Crystal	Symmetry	Case	Theory	Result
Au7Ga4Y3	C2/m	-	anisotropic Eliashberg theory in r2SCAN	superconducting transition temperature from anisotropic Eliashberg theory with the r2SCAN functional 2.2 K
magnesium gallium sulfide	P-3m1	-	Boltzmann equation in r2SCAN+rVV10	ratio of coherence conductivity κc to total lattice thermal conductivity κL at 300 K (BTE with the r2SCAN functional) 0.76 %; lattice thermal conductivity anisotropy κ_max/κ_min at 300 K (dispersion-corrected r2SCAN) 9.19; κ_lat along the lowest-conductivity axis (T = 300 K, BTE, r²SCAN) 2.74 W/m·K; average frequency-normalised phonon broadening at 300 K from r2SCAN including dispersion interactions 1.0 %; orientation-averaged phonon thermal conductivity at 300 K from r²SCAN Boltzmann transport calculations 17.72 W/m·K
Ag4SiO4	P42/n	-	AMSET without the carriers' screening of phonons (r2SCAN's bands fitted to HSE06's, with spin-orbit coupling)	Fröhlich scattering fraction for holes in the impurity-free crystal at 600 K 96 %; AMSET p-type PF_best/PF_worst at 600 K and the optimal doping for the best axis 1.6; AMSET best-axis power factor S²σ at optimal hole doping at 600 K 6.3 μW/(cm K²); σ (p = 10¹⁹ cm⁻³, 600 K, AMSET) 6 S/cm; hole drift mobility μ computed using AMSET at a carrier density of 10¹⁹ cm⁻³ and 600 K 4 cm²/(V s)
manganese iodate	P2_1	-	Boltzmann equation in r2SCAN+U	κC/(κP + κC) at T = 300 K (r2SCAN+U phonon BTE) 13.91 %; r2SCAN+U average phonon linewidth-to-frequency ratio at 300 K 2.7 %
Y2Ge2O7	P21/c	-	r²SCAN	enthalpy of formation -2.79 eV/atom
N4ScZr3	R-3m	(01-15) surface plane	r²SCAN	work function Φ 2.47 eV
ordered Hf0.5Zr1.5C	R-3m	-	r²SCAN	volume 17.2 A^3/atom
ordered Mg0.5Zn0.5S	Pna2_1	-	r2SCAN+rVV10	shear modulus 25 GPa; E 68 GPa
Ca2Ga2S4Se	P-3m1	-	TASK	computed min. direct gap minus Eg (TASK mGGA) 0.00 eV
zirconium tritelluride	P2_1/m	-	rev-vdW-DF2	net magnetic moment μ 0.00 μ_B/atom
Ti2CN	R-3m	-	anisotropic Eliashberg theory in r2SCAN	r2SCAN superconducting critical temperature from the anisotropic Eliashberg equations with any spin–orbit coupling (SOC) correction applied 2.4 K
Ag2Pd5Sb	I4/mmm	-	r²SCAN	theoretical density 11.21 g/cm3; formation energy ΔEcp relative to the most competing phases 5 meV/atom; cohesive energy Ec 3.85 eV/atom; density of states at the Fermi level 0.42 per eV per atom
Al2HgS4	I-4	-	r²SCAN	lattice contribution to the thermal conductivity along a at 300 K (Boltzmann transport, r2SCAN functional) 2.62 W/m·K; κph(300 K) parallel to b from the Peierls–Boltzmann equation at the r²SCAN level 2.62 W/m·K; c-axis lattice thermal conductivity at 300 K from the Boltzmann transport equation with r2SCAN 2.61 W/m·K; MFP below which phonons contribute 50% of κ_lat at 300 K (r²SCAN, BTE) 53.3 nm; isotopically pure average lattice thermal conductivity at 300 K (r2SCAN, BTE) 2.63 W/m·K; r2SCAN BTE 4ph share of heat-carrying phonon scattering at T = 300 K 20.0 %
Ga3Ru4Ta	I4/mmm	-	r²SCAN	√⟨v_F²⟩ 5.27 10⁵ m/s; a-axis plasma frequency 4.98 eV; plasma frequency along the b axis 4.98 eV; c-axis plasma frequency 4.33 eV
Au3Ba4Ga	Pmm2	-	r2SCAN+rVV10	enthalpy of formation -0.65 eV/atom
HgMg2Se5Zn2	C2	temperature: 300, grain: 20	r²SCAN	κL along the highest-κ direction at 300 K (r2SCAN, BTE) 2.77 W/m·K; isotopically pure average lattice thermal conductivity at 300 K (r2SCAN, BTE) 2.56 W/m·K; r2SCAN BTE 4ph share of heat-carrying phonon scattering at T = 300 K 21.4 %; MFP below which phonons contribute 50% of κ_lat at 300 K (r²SCAN, BTE) 111.1 nm; lattice contribution to the thermal conductivity along a at 300 K (Boltzmann transport, r2SCAN functional) 2.69 W/m·K; κph(300 K) parallel to b from the Peierls–Boltzmann equation at the r²SCAN level 2.29 W/m·K
CaLaMnNbO6	Pc	-	Boltzmann equation in r2SCAN+U	κC/(κP + κC) at T = 300 K (r2SCAN+U phonon BTE) 24.75 %; r2SCAN+U BTE mode-averaged phonon linewidth normalized by frequency at 300 K 3.89 %
pyrite-type iridium dioxide	-	-	r²SCAN	shear modulus 159 GPa; E 410 GPa
Li4CuGa3	R3m	-	r²SCAN	theoretical density 4.47 g/cm3; formation energy ΔEcp relative to the most competing phases 9 meV/atom; cohesive energy Ec 2.67 eV/atom; density of states at the Fermi level 0.23 per eV per atom
NRe2	P6_3/mmc	-	r²SCAN	current spin polarization P (majority minus minority) 0.00 %; minimum plasma energy ħω_p over all directions 4.84 eV; largest principal value of the plasma frequency tensor 5.69 eV; ρ0λ 11.0 10⁻¹⁶ Ω m²; best-axis resistivity scaling figure of merit ρ0 × λ 10.1 10⁻¹⁶ Ω m²; ρλ along the worst axis 13.1 10⁻¹⁶ Ω m²
CdP4Si2Zn	I-4	-	TASK	computed electronic band gap 2.18 eV
GaN2Y	Pmc2_1	-	r²SCAN	enthalpy of formation -1.09 eV/atom
CLa3Sb	Cmcm	(011) surface plane	r²SCAN	work function Φ 2.49 eV
O10Sn4Ti	P-1	-	r2SCAN+rVV10	shear modulus 102 GPa; E 264 GPa
Ca2RhZn6	P-3m1	-	r²SCAN	net magnetic moment μ 0.00 μ_B/atom
D022-Ga3Ti	I4/mmm	-	r²SCAN	theoretical density 6.90 g/cm3; formation energy ΔEcp relative to the most competing phases -34 meV/atom; cohesive energy Ec 3.69 eV/atom; density of states at the Fermi level 0.33 per eV per atom
Be2TeSe	I-42d	-	HSE	computed minimum direct band gap 2.94 eV; computed band gap with SOC 2.73 eV
Ge5Te6	Pm	-	HSE06+D3	enthalpy of formation -0.03 eV/atom
Ba2Ge3Zn6	P-62m	-	PBEsol with the coupling to phonons	electronic heat capacity coefficient γel 10.36 mJ/(mol K²)
CuInMg2Se4	I-42m	temperature: 600, bands: hse06, carriers: holes, doping: 19	AMSET without the carriers' screening of phonons (r2SCAN's bands fitted to HSE06's, with spin-orbit coupling)	AMSET hole drift mobility at T = 600 K 8 cm²/(V s); AMSET-calculated p-type mobility at 600 K along the axis with the second-highest mobility 9 cm²/(V s); Fröhlich scattering fraction for holes in the impurity-free crystal at 600 K 95 %; 1/τ_POP (holes, pure crystal, 600 K) 156.7 per ps; hole drift mobility μ computed using AMSET at a carrier density of 10¹⁹ cm⁻³ and 600 K 7 cm²/(V s); σ (p = 10¹⁹ cm⁻³, 600 K, AMSET) 11 S/cm
Fe7Ga3	C2/m	-	r2SCAN+DMFT at 600 K with a fixed double counting	relative change in resistivity for a tenfold reduction in the assumed scattering rate 4 %; thermoelectric power factor S²σ of the paramagnetic phase at 600 K from DMFT 0.1 μW/(cm K²); electronic thermal conductivity at 600 K from DMFT 11.0 W/m·K
ZrW7	Im-3m	(110) surface	r²SCAN	γ_surf 3.14 J/m2